[r2SCAN] cubic GeIrPt6 (Fm-3m), (331) surface: surface energy = 1.6 J/m^2
[r2SCAN] cubic MnPoRh (F-43m): K_0 = 102 GPa